| formula | symmetry | system | functional | remark | result |
|---|---|---|---|---|---|
| Ga-Zn-O in the amorphous phase (Ga:Zn at. ratio 1:1) | - | O atom (bonded to 1 Ga and 2 Zn; 2.67 Å from the defect) at an O vacancy holding one H (charge -1; as H on metal; the missing O was bonded to 1 Ga and 2 Zn; nearest metals Zn at 1.5 Å, Zn at 2.1 Å, Ga at 2.7 Å, Ga at 2.9 Å and Ga at 3.4 Å) | r2SCAN meta-GGA | not checked against measurements; a learned potential made the glass; metals trap two of the electrons; without the cell's charged background, about 0.2 eV higher per unit of positive charge; with the core hole its sign may differ | initial-state O 1s binding-energy shift (relative to its element's mean in the defect-free film) -0.55 eV; initial-state O 1s binding-energy shift (relative to the same atom without the defect) -0.09 eV |
| reaction Ti(N(CH3)2)3(Cp)* → Ti(CH3NCH2)(N(CH3)2)2(Cp)* + H* on Si/Ti-terminated C54-TiSi2(131) (axes a < b < c) | - | - | optB88-vdW//rev-vdW-DF2 | this method puts whole depositions too far uphill; an adsorbate's ring lies on the surface, and has nearly left its metal; a bond is so stretched that an adsorbate may be little more than its pieces | reaction energy (each species adsorbed separately) -0.38 eV |
| Ni(cyclo[CCHCHCHCH]) adsorbed on Si-terminated NiSi2(111) precovered with 15.6 Ni per nm² | - | supercell area of 1.15 nm² | rev-vdW-DF2 | this method missed its lab check on clean surfaces | formation energy (against Ni(s), CH4(g) and H2(g)) 5.45 eV |
| nickel substituted for silicon at the (112)[11̄0] symmetrical tilt grain boundary in C11b-structured MoSi₂ | - | solute coverage of one atom per 0.82 nm² | RPBE | not checked against measurements | Rice-Wang change in the work of separation per solute atom (negative if embrittling) (solute at its most stable site on either fracture surface) 0.28 eV |
| ferroelectric orthorhombic hafnium oxide | - | silicon-for-hafnium substitution complexed with a nitrogen-for-oxygen substitution, charge -1, at a 4-fold site of O, C1 symmetry, local vibrational mode: the 3rd highest of 3 | PBEsol at r2SCAN's lattice | its lab check passed, but had no case like this; the structure may be metastable in r2SCAN; may lie within the host's longitudinal optical band | harmonic wavenumber 770 cm-1 |
| bare aluminum (111) facet | - | etch step CF4(g) → CF2 (on 1 Al) + 2 F (each on 1 Al) (CF4 breaking its C-F bond), 1.10 nm² supercell | RPBE//r2SCAN+rVV10 | not checked against measurements | activation barrier (from the adsorbed state) 1.24 eV; transition-state energy (relative to the separated reactants) 1.31 eV; reverse barrier 2.64 eV; overall barrier (largest rise from any state to a later one) 1.31 eV |
| silicon carbide | P6₃mc, no. 186 | Ni_i at the Si-terminated core of the 90° Shockley partial of a basal-plane dislocation, 4H polytype, Burgers vector 1/3⟨1-100⟩, line along ⟨11-20⟩, glide plane (0001), core structure: glide set, with the single-period reconstruction, one defect per 12.3 Å of line | r2SCAN meta-GGA | - | distance from Ni to its nearest atom (at the core, charge 0) 1.99 Å; Löwdin charge of Ni (at the core, charge 0) 0.64 e; distance of its best site from the core's centre (charge 0) 0.7 Å; excess Voronoi volume of its best site in the clean core (charge 0) 9.3 % |
| β-Si₃N₄(0001) slab with 6.0 NH₂ and 6.0 NH surface sites per nm² | - | reaction N-H* + B(NMe2)3 → N-B(NMe2)2* + HNMe2 (first ligand exchange), cell area 1.50 nm² | HSE06-D3(BJ)//r2SCAN+rVV10 | - | calculated gap of the thin slab with its surface states (before the step) 4.14 eV; highest occupied level of the slab (before the step, relative to vacuum) -4.87 eV; lowest unoccupied level of the slab (before the step, relative to vacuum) -0.73 eV; calculated gap of the thin slab with its surface states (at the transition state) 3.71 eV; calculated gap of the thin slab with its surface states (after the step, with any gaseous product gone) 4.09 eV; highest occupied level of the slab (after the step, with any gaseous product gone, relative to vacuum) -4.90 eV |
| gas-phase dissociative ionization e⁻ + PdCp(allyl) → Pd(allyl)⁺ + Cp + 2 e⁻ | - | - | CCSD(T)//ωB97X-D3(BJ) | not checked against measurements | thermochemical threshold energy at 0 K 9.76 eV |
| six-coordinate site of α-AlF₃(011̄2) | - | reaction Al(CH3)2* + F* + CH4(g) → Al(CH3)3* + HF(g) at a top Al atom (originally bonded to 6 F), 1.92 nm² supercell | ωB97M-V//r2SCAN+rVV10 | not checked against measurements | reaction energy of the ligand's uptake 2.77 eV |
| Al occupying W sites at the coincidence-lattice interface of tetragonal WSi₂(110) against N-terminated TiN(111) | - | area per solute 0.71 nm², supercell with 4:9 surface cells, rotation angle 0.2°, in-plane strains in TiN of 1.2% and 0.4% | r2SCAN meta-GGA | this method missed its lab check; an idealized interface, with no sites tried inside the TiN; the fracture surfaces are metastable | Rice-Wang change in the work of separation per solute atom (negative if embrittling) (solute on the WSi2 fracture surface) -0.22 eV; change in the work of separation per area (solute on the WSi2 fracture surface) -0.05 J/m² |
| zinc-blende indium phosphide | - | indium-on-phosphorus antisite defect, charge +2, spin 1, about C3v symmetry, nucleus: In with 4 In at 2.85 to 3.34 Å, part of the defect and with the most spin | DD-PBE0 on HSE06 geometries | the ground state is unsure; the isotropic part lacks core polarization | isotropic ¹¹⁵In hyperfine coupling a -233 MHz; axial ¹¹⁵In hyperfine coupling b (A∥ = a + 2b) -78.0 MHz |